{"formula": "BaSrLaO3", "sg": "C2/c", "xc": "AM05", "remark": "doubtful: it includes the strain energy of another functional's geometry", "formation energy per atom [eV per atom]": -2.64}
{"formula": "inverse Heusler Mn2CoGa", "sg": "F-43m", "case": "Cd substituting for Mn (next to 4 Co and 4 Mn), 1 in 16", "xc": "GGA-PBEsol", "remark": "doubtful", "cell parameter a [Å]": 5.714, "⟨d_NN⟩ (dopant site, 8-fold coordination) [Å]": 2.546, "atomic volume change ΔΩ/Ω_0 [%]": 2.675}
{"formula": "PbSn₂Te₃", "sg": "Immm", "xc": "N12", "remark": "doubtful: it includes the strain energy of another functional's geometry", "formation energy per atom [eV per atom]": -0.28}
{"formula": "CaLaCuGa", "sg": "F4̄3m", "case": "(1 1 0) slab, thickness t = 5.1 Å", "xc": "HSE", "work function [eV]": 3.00}
{"formula": "Ba₂Ru₇O₁₈", "sg": "P1̄", "case": "substitutional sulfur impurity at the oxygen site (S_O) (site 8 of 9), on 1 of 18 sublattice sites", "xc": "r²SCAN", "remark": "doubtful", "cell parameter a [Å]": 6.859, "length of lattice vector b [Å]": 7.187, "unit-cell parameter c [Å]": 7.612, "⟨d_NN⟩ (dopant site, 2-fold coordination) [Å]": 2.269, "atomic volume change ΔΩ/Ω_0 [%]": 3.227}
{"formula": "Fe₆NiPtB₈", "sg": "C2", "xc": "GGA-PBEsol", "total magnetic moment per atom [μB per atom]": 0.42}
{"formula": "La2AgGa10", "sg": "C2/m", "xc": "GGA-PBEsol", "remark": "doubtful: it relaxed to a cell whose proportions differ from the given one's by over 8%", "bulk modulus [GPa]": 77}
{"formula": "RhZn₂Al₆", "sg": "P6̄2m", "case": "(101̄0) slab, thickness t = 12.3 Å", "xc": "HSE03", "work function [eV]": 4.50}
{"formula": "titanite-type CaGe₂O₅", "sg": "C2/c", "case": "substitutional cobalt impurity at the calcium site (Co_Ca), on 1 of 4 sublattice sites", "xc": "r²SCAN+rVV10", "M_tot per cell [μB]": 3, "highest spin magnetic moment among all atomic sites [μB]": 2.645}
{"formula": "Sc₃FeIn₃Ge₂", "sg": "P6̄2m", "case": "(101̄0) slab, thickness t = 6.1 Å", "xc": "r²SCAN", "remark": "doubtful: it includes the strain energy of another functional's geometry", "surface energy per unit area [J/m^2]": 0.92}
{"formula": "Nb₈Ru", "sg": "I4/mmm", "case": "(1 0 1) slab, thickness t = 6.1 Å", "xc": "HSE", "work function [eV]": 3.62}
{"formula": "LaPdSn₂", "sg": "Cmcm", "case": "(0 0 1) slab, thickness t = 9.3 Å", "xc": "r²SCAN", "mean nearest-neighbour (NN) spacing [Å]": 2.828, "geometric slab thickness excluding atomic radii [Å]": 7.330, "minimum interatomic distance [Å]": 2.623}